DFT results

At the r²SCAN, for the best-conducting or the mean polarisation level, Mn2U (#227) (remark: above a zero of ε1 at 0.49 eV that is too damped to count) shows an energy of the lowest plasmon for the best-conducting or the mean polarisation of 10.69 eV.

At the r²SCAN, for the best-conducting or the mean polarisation level, SnAu2Tb2 (#127) (remark: above a zero of ε1 at 6.00 eV that is too damped to count) shows an energy of the lowest plasmon for the best-conducting or the mean polarisation of 13.66 eV.

At the r²SCAN, for the best-conducting or the mean polarisation level, GaIn8Ag3 (#139) shows an energy of the lowest plasmon for the best-conducting or the mean polarisation of 10.64 eV.

According to PBEsol, for the best-conducting or the mean polarisation, ZrN (zirconium(III) nitride) (#164) (wavelength: 633, thickness: 10) (remark: above a zero of ε1 at 2.78 eV that is too damped to count) has an energy of the lowest plasmon for the best-conducting or the mean polarisation of 13.96 eV.

According to r²SCAN, for the best-conducting or the mean polarisation, K12WO6 (P21/c) has an energy of the lowest plasmon for the best-conducting or the mean polarisation of 2.31 eV.

According to r²SCAN+rVV10, for the best-conducting or the mean polarisation, MgBi2Y6CaSe6 (#225) has an energy of the lowest plasmon for the best-conducting or the mean polarisation of 1.68 eV.

At the r²SCAN+rVV10, for the best-conducting or the mean polarisation level, ZrScN2 (#194) (remark: above a zero of ε1 at 0.45 eV that is too damped to count) shows an energy of the lowest plasmon for the best-conducting or the mean polarisation of 1.65 eV.

According to r²SCAN+rVV10, for the best-conducting or the mean polarisation, Y4BiPdTe3 (R3m) (remark: above a zero of ε1 at 1.53 eV that is too damped to count) has an energy of the lowest plasmon for the best-conducting or the mean polarisation of 14.76 eV.

At the r²SCAN, for the best-conducting or the mean polarisation level, cubic strontium molybdenum trioxide shows an energy of the lowest plasmon for the best-conducting or the mean polarisation of 2.50 eV.

At the r²SCAN, for the best-conducting or the mean polarisation level, Ni3GeSi5 (P3m1) (remark: above a zero of ε1 at 1.50 eV that is too damped to count) shows an energy of the lowest plasmon for the best-conducting or the mean polarisation of 19.79 eV.

According to r²SCAN, for the best-conducting or the mean polarisation, NiMgCa4 (#216) has an energy of the lowest plasmon for the best-conducting or the mean polarisation of 9.50 eV.

At the r²SCAN, for the best-conducting or the mean polarisation level, NbZr4Mg3N8 (#166) shows an energy of the lowest plasmon for the best-conducting or the mean polarisation of 2.06 eV.

According to r²SCAN, for the best-conducting or the mean polarisation, RhTe (P4/nmm) (remark: above a zero of ε1 at 0.87 eV that is too damped to count) has an energy of the lowest plasmon for the best-conducting or the mean polarisation of 18.99 eV.

At the r²SCAN, for the best-conducting or the mean polarisation level, TiTa3S8 (P2/m) (remark: above a zero of ε1 at 2.76 eV that is too damped to count) shows an energy of the lowest plasmon for the best-conducting or the mean polarisation of 21.82 eV.

According to r²SCAN, for the best-conducting or the mean polarisation, Li3In3Ge2 (P63/mcm) has an energy of the lowest plasmon for the best-conducting or the mean polarisation of 12.49 eV.

At the r²SCAN, for the best-conducting or the mean polarisation level, PdBa2 (#141) (remark: above a zero of ε1 at 0.61 eV that is too damped to count) shows an energy of the lowest plasmon for the best-conducting or the mean polarisation of 6.39 eV.